Formula  Symmetry  System  Functional  Remark  Result
HZO  P-1  P_Zr, alloy with an ordered atomic arrangement  hybrid DFT (HSE06)  this method missed its lab check  most positive stable charge 1 e; lower end of the stable charge-state range -1 e
alpha-quartz silica  P3_221  O_i-Ge_Si, charge +1, spin 1/2, about C1 symmetry, nucleus: O with 1 O at 1.31 Å and 1 Si at 1.76 Å, part of the defect, 1.31 Å from the atom with the most spin  PBEsol on HSE06 geometries  -  isotropic hyperfine parameter a for ¹⁷O -21.2 MHz; axial component of the ¹⁷O hyperfine tensor, (A∥ − A_iso)/2 -73.7 MHz; ¹⁷O NQCC -13.0 MHz; Voronoi spin population of the atom 0.419 electrons
rutile titanium dioxide  P4_2/mnm  Gd_Ti, Δμi = 0 for all elements, relative to the elemental phases  r2SCAN with HSE06 band edges  the guest's 4f shell is frozen; not checked against measurements  formation energy with the Fermi level at midgap 1.37 eV; defect charge state q (EF at midgap) -1 e
GeIrTi  Pnma  crystal structure from r2SCAN, cell edges b, a, c in order of increasing length  PBEsol + Boltzmann transport with a constant relaxation time  the same calculation in r2SCAN missed its lab check on Hall coefficients for a constant mean free path  low-field ordinary Hall constant at 295 K for a field applied along the a direction (positive if hole-like) -1.01 ×10⁻¹⁰ m³/C; ordinary Hall coefficient R0 at 295 K in a weak field parallel to b (negative for electron-like carriers) 1.37 ×10⁻¹⁰ m³/C; low-field ordinary RH (295 K, H ∥ c) -0.498 ×10⁻¹⁰ m³/C; directional mean of the ordinary Hall coefficient for ωcτ ≪ 1 at 295 K (RH < 0 for electrons) -0.044 ×10⁻¹⁰ m³/C
amorphous indium gallium zinc oxide with an atomic ratio of In:Ga:Zn = 1:3:2  -  O atom (bonded to 1 Ga and 2 Zn; 2.63 Å from the defect) at interstitial H (charge -1; as H on metal; nearest metals Zn at 1.7 Å, Zn at 1.7 Å, Ga at 2.8 Å, Ga at 3.0 Å and Ga at 3.4 Å)  DFT (r2SCAN)  such values missed their lab check; a learned potential made the glass; usually not the lowest form at this charge; the sign means little, as η is near 1  ¹⁷O NMR quadrupolar coupling parameter C_Q 4.37 MHz; EFG tensor asymmetry 0.93
CH3N(CH2)CH3 adsorbed on Al-terminated Al3Ta(110)  -  -  r2SCAN+rVV10//rev-vdW-DF2  the same calculation in rev-vdW-DF2 missed its lab check  formation energy referenced to gas-phase CH4, NH3 and H2 2.13 eV
clean Si(100)-p(2×2) with buckled dimers  -  one impact of a neutral 12 eV He atom, perpendicular impact on a slab at 0 K, lateral offsets of 1.79 Å from an uppermost Si and 0.84 Å from Si lying 1.4 Å below the top, depth positive below the highest host atom  r2SCAN molecular dynamics  one trajectory, not a mean  E_kin,slab(t = 88.7 fs) 1.32 eV
tetragonal ZrO2 in P42/nmc with Si at 3.12% of the cation sites and uncompensated O vacancies at 1.56% of the O sites  -  zero stress, one Zr31SiO63 special quasirandom structure (SQS)  hybrid DFT (HSE06)  not checked against measurements  calculated bandgap (counting any defect levels) 2.20 eV
(benzene)(1,3-cyclohexadiene)ruthenium adsorbed on bare Ru(0001)  -  coverage 0.99 per nm², reacted: split into RuC12H13 (on Ru) and H (on Ru), 2 Ru-C and 1 C-H bonds opened  rev-vdW-DF2  the same calculation in r2SCAN+rVV10 missed its lab check; other products may be lower  reactive adsorption energy relative to the gas-phase molecule (negative = exothermic) -2.70 eV
gas-phase reaction GeH3(NiPr2) → GeH4 + iPrN=CMe2  -  -  transition-state theory on ωB97M-V//PBE0-D3(BJ)  not checked against measurements  lg(k∞/s⁻¹) at T = 200 °C -20.3; lg(k∞/s⁻¹) at T = 300 °C -14.4; lg(k∞/s⁻¹) at T = 400 °C -10.3
a 2-atom Mg cluster on bare TiN(111), ending in Ti  -  lowest flat-lying form  DFT-PBEsol  the slab's magnetism may be an artefact  minimum Mg-Mg interatomic distance in the cluster 3.29 angstrom; minimum distance to surface Ti atoms 2.82 angstrom; Σm_Hirshfeld over the cluster atoms (spin only) 0.0 Bohr magnetons; E_adh, frozen free-cluster reference (positive = bound) 4.10 eV
bare MgO(100)  -  reaction Mg* + 2 HCl(g) + PMe3(g) → Mg vacancy holding 2 H + MgCl2(PMe3)(g) at a top Mg atom (originally bonded to 5 O), 1.41 nm² cell  RPBE//r2SCAN+rVV10  not checked against measurements  ΔE_overall per atom removed -0.08 eV
ion-pair production in the gas phase (e + WS3 → WS2⁺ + S⁻ + e)  -  -  ωB97M-V//ωB97X-D3(BJ)  not checked against measurements  thermodynamic threshold energy at 0 K 10.58 eV
the aqueous cleavage of the Sn-O bond of Sn(OH)3-OSn(OH)3 (a cluster model of SnO2) by HBr  -  3 further explicit waters, etchant at 1 mol/L, its parts already together, a path on which the metal first binds the new group  ωB97M-V/SMD//B3LYP-D4  this method missed its lab check; the metal has fewer neighbors than in many solids, so may react far more easily than its film; the metal may hold too few waters; ωB97M-V's barriers on metals are below measured ones; forms with a further bridge, which can be much lower, were left out  overall free-energy barrier ΔG‡ (25 °C, largest climb from the reactants or any earlier minimum) 49.0 kJ mol⁻¹; log10 of the reaction rate per bond in 1/s from the Eyring equation at 25 °C with the preassociated etchant complex at 1 M 4.2
non-crystalline Ga-Zn oxide of metal composition Ga:Zn = 1:5  -  Zn atom (bonded to 4 O; 3.30 Å from the defect) at interstitial H (charge -1; as a hydroxyl; nearest metals Zn at 2.4 Å, Zn at 2.4 Å, Zn at 2.6 Å, Zn at 2.6 Å and Zn at 3.3 Å)  LAK on r2SCAN geometries  such values missed their lab check; a learned potential made the glass; it may ionize in a larger cell; metals trap two of the electrons, and in HSE06 such forms are almost never as stable as charge +1; includes a lasting rearrangement of the glass  electric quadrupole interaction constant C_Q(⁶⁷Zn) 24.9 MHz
a-HfO2 (6.7 OH/nm²)  -  reaction [C2H5O]* + HfCl4 → Cl* + [C2H5O]HfCl3 at a full inhibitor layer of ethanol (bound by EtOH + OH* → C2H5O* + H2O; 5.9 per nm²), less one molecule per cell,, 1.19 nm² slab cell, gas phase at 10 Pa  transition-state theory on ωB97M-V//r2SCAN+rVV10  not checked against measurements; from a constrained structure, not a true saddle; in the adsorbed product the ligand only bridges to the surface; one patch of a glass that a learned potential made; the separated products may be too high; the top may be a constrained point on the way into the layer; with estimated vibrations  log10 of the net turnover frequency in s⁻¹ at 150 °C, neglecting competing reactions 4.1; log10 of the net turnover frequency in s⁻¹ at 250 °C, neglecting competing reactions 3.7; log10 of the net turnover frequency in s⁻¹ at 350 °C, neglecting competing reactions 3.1
Ti2N  P42/mnm  dissolved Ta, rich limits set by the pure elements or spontaneous vacancies, ignoring other compounds  PBEsol on r2SCAN geometries  not checked against measurements  equilibrium Ea for interstitial diffusion from the ground-state site, Ti-rich 6.32 eV; equilibrium Ea for interstitial diffusion from the ground-state site, N-rich 8.53 eV
clean Cu(111) vs. amorphous SiO2 with 4.1 OH/nm²  -  initial uptake of methoxo(methyl)bis(methylcyclopentadienyl)hafnium after the inhibitor trimethoxy(propyl)silane (100 Pa; a layer with a one-molecule gap in each cell wherever it stays), under 10 Pa of precursor  transition-state theory on rev-vdW-DF2//r2SCAN+rVV10 (no better than guessing on published processes)  this method missed its lab check on sticking probabilities; first steps on ideal surfaces, not a film's selectivity; one patch of a glass that a learned potential made; the limits are for a further step that takes 1 s or no time; the reference surface relaxed to a lower form; the slab has a lower form; this approach missed its lab check on selectivity; uptake on Cu(111) may be too high  minimum log10 ratio of the uptake rate on Cu(111) to that on SiO2 at 150 °C -11.7; minimum log10 ratio of the uptake rate on Cu(111) to that on SiO2 at 250 °C -10.0; minimum log10 ratio of the uptake rate on Cu(111) to that on SiO2 at 350 °C -8.3; upper estimate of log10 of the uptake rate on Cu(111) relative to SiO2 at 150 °C -3.4; upper estimate of log10 of the uptake rate on Cu(111) relative to SiO2 at 250 °C -3.3; upper estimate of log10 of the uptake rate on Cu(111) relative to SiO2 at 350 °C -2.7
wet-etch step in which H3PO4 in water breaks the Ge-O bond of GeF3-OSiH3 (cluster model of the oxide formed on SiGe)  -  1 M etchant, 3 more waters treated explicitly, associative channel  ωB97M-V/SMD//B3LYP-D4  this method missed its lab check; no saddle was found, so a constrained structure stands in for it  electronic energy ΔE of transition state 1 (hydrogen transfer and Ge–O bond formation) referenced to the free reactants -32.1 kJ mol⁻¹
clean Si(001)-2×1 whose outermost atomic layer is As  -  reaction Ge (adatom) + As (top layer) → Ge (top layer) + As (adatom) (incorporation of an adatom), surface supercell of 2.36 nm²  RPBE//r2SCAN+rVV10  not checked against measurements; includes a rearrangement of the surface  ΔE_inc (negative if favourable) 0.53 eV
In2O3 in the amorphous phase  -  In atom (neighbours O at 2.04, 2.14, 2.18, 2.19 and 2.20 Å; nearest metal In at 3.23 Å; 2.89 Å from the defect) at interstitial H (charge +1; as a hydroxyl; nearest metals In at 2.5 Å, In at 2.5 Å, In at 2.7 Å, In at 2.8 Å and In at 2.9 Å)  DFT (r2SCAN)  such values missed their lab check, which had only other elements; a learned potential made the glass  ¹¹⁵In quadrupolar coupling constant C_Q 285 MHz; EFG tensor asymmetry 0.55
ligand substitution reaction [Ga(H2O)6]³⁺ + CH4N2O → [Ga(CH4N2O)(H2O)5]³⁺ + H2O in water  -  ligand, in any protonation state: urea  PBE0-D3(BJ)/SMD//B3LYP-D4 with 12 explicit outer waters  the same calculation in ωB97M-V/SMD missed its lab check; the method's mean absolute error on like measurements is 2.2 log units  log10 of the association constant at 25 °C -0.1
Ti impurity in a Σ3 [1-10](112) symmetric tilt boundary of FCC Cu  -  solute coverage of 1.6 nm⁻²  RPBE  the same calculation in r2SCAN missed its lab check  segregation energy at the most stable site, relative to the most stable site in bulk Cu (negative = bound) -0.16 eV
niobium trialuminide  I4/mmm  Al_i, tetragonal D0_22-ordered, space group I4/mmm (No. 139)  DFT-PBEsol  the same calculation in r2SCAN missed its lab check on diffusion in compounds  basal-plane migration energy 1.09 eV; activation energy for diffusion in the basal plane (formation + migration), stoichiometric crystal at 300 °C 4.87 eV; migration barrier along c 1.62 eV; defect formation energy plus migration barrier along the c axis, stoichiometric crystal at 300 °C 5.40 eV